{"formula": "GdAgPb", "sg": "P6_3/mmc", "xc": "SevenNet-l3i5 (machine-learned potential)", "G_H [GPa]": 22.47, "Hill Young's modulus E_H [GPa]": 59.91, "C11 [GPa]": 105.9, "C12 [GPa]": 55.75, "C13 [GPa]": 44.68, "C33 [GPa]": 62.69}